Calculated properties

[r²SCAN] near-interfacial oxygen vacancy in the SiO2/Si(001) system, 3.1 Å from interface 2 in a-SiO2, coordinated by 2 Si (remark: one site in one model; one charge is only metastable; the carrier is trapped on other atoms nearby; its rebonding leaves an atom further out short of a bond; the defect moves or rebonds away from this site; the same calculation in HSE06 missed its lab check): E_t − E_v (+1/0), Si = -1.43 eV
[r²SCAN] interstitial O near the interface of HfO2/SiO2 on Si(110), 0.9 Å into the amorphous SiO2 from interface 3, the second interface of SiO2 with HfO2, bonded to 1 Hf + 1 O + 1 Si at charge 0, bonded to 1 Hf + 1 Si at charge -2 (remark: one site in one model; one charge is only metastable; includes a wider rearrangement of the stack; not converged with the cell's size; the same calculation in HSE06 missed its lab check): E_t − E_v (0/-2), Si = -0.63 eV
[HISS] near-interface Si vacancy in Si3N4/Si(111), 1.7 Å into the Si from interface 1, at a site bonded to 4 Si (remark: one site in one model; one charge is only metastable; the same calculation in HSE06 missed its lab check): E_t − E_v (-1/-2), Si = 1.52 eV